{"compound": "In₃Mg₈(110) surface", "space_group": "C2/m, no. 12", "system": "d_slab = 8.1 Å", "method": "HSE06", "remark": "doubtful: it includes the strain energy of another functional's geometry", "γ_surf [J/m2]": 0.8}
{"compound": "Fe₅Ge₃", "space_group": "P6₃/mcm, no. 193", "method": "HSE06", "DOS near E_F (about ±0.4 eV) [states/eV per atom]": 0.378, "spin polarization around the Fermi energy [%]": -32.19, "maximum site-projected spin moment [μB]": 3.192, "experiment": "Fe5Ge3 (B8_2, P63/mmc): ordered moment = 2.4 μB (for Fe, 0 K, 2c site)"}
{"compound": "CsClF", "space_group": "I4/mmm", "system": "(110) surface, 12.0 Å film", "method": "HISS", "E_vac − E_CBM [eV]": 2.0}
{"compound": "N₄Ta₃V(112̄0) surface", "space_group": "P6̄m2, no. 187", "system": "d_slab = 5.8 Å", "method": "PBEsol", "remark": "doubtful", "workfunction [eV]": 4.3}
{"compound": "Cl₄Cs₂I₂Te(101) surface", "space_group": "I4/mmm, no. 139", "system": "d_slab = 18.8 Å", "method": "PBEsol", "calculated minimum direct energy gap [eV]": 1.849}
{"compound": "1T-PtSe₂", "system": "platinum-site magnesium, x_Mg = 16.7%", "method": "r2SCAN+D3(BJ)", "DOS near E_F (about ±0.4 eV) [states/eV per atom]": 0.293}
{"compound": "Fe₇Ir(100) surface", "space_group": "I4/mmm, no. 139", "system": "d_slab = 4.0 Å", "method": "r2SCAN+rVV10", "workfunction [eV]": 4.8}
{"compound": "Ca₂RuSi₂(010) surface", "space_group": "C2/m, no. 12", "system": "d_slab = 8.5 Å", "method": "HSE06", "workfunction [eV]": 3.3}
{"compound": "Pb₂Se₅Sn₄Te", "space_group": "P3m1, no. 156", "system": "neutral native lead interstitial, relative to the pure elements, supercell of 36 atoms", "method": "AM05", "remark": "doubtful: it includes the strain energy of another functional's geometry", "ΔE_f [eV]": 1.4}
{"compound": "In₂SSe", "system": "neutral indium vacancy defect (next to 1 In, 2 S and 1 Se) in a sheet, 32-atom simulation cell", "method": "r2SCAN+D3(BJ)-ATM", "total spin magnetic moment of the cell [μB]": 0.998, "maximum site-projected spin moment [μB]": 0.134}
{"compound": "ClIPb(100) surface", "space_group": "P4/nmm, no. 129", "system": "d_slab = 14.2 Å", "method": "WC", "remark": "doubtful: it includes the strain energy of another functional's geometry", "γ_surf [J/m2]": 0.1}
{"compound": "Ra2AuO3", "space_group": "Immm", "method": "r2SCAN", "volume [Å^3/atom]": 20}
{"compound": "Pt₅Se₈Te₂", "space_group": "P3m1, no. 156", "system": "selenium-site iodine (site 2 of 8), 1 in every 32 substituted", "method": "OFR2", "DOS near E_F (about ±0.4 eV) [states/eV per atom]": 0.346}
{"compound": "Ca₂ClN(112̄0) surface", "space_group": "P6₃/mmc, no. 194", "system": "d_slab = 7.2 Å", "method": "PBEsol", "ionization potential [eV]": 3.0}
{"compound": "OZr₃", "space_group": "R3̄c, no. 167", "method": "PBEsol", "DOS near E_F (about ±0.4 eV) [states/eV per atom]": 0.607}
{"compound": "Zr2PtS6", "space_group": "P-3m1", "system": "V substituting for Pt, 1 in 4", "method": "PBE0", "remark": "doubtful", "calculated maximum gap around the Fermi energy [eV]": 0.957}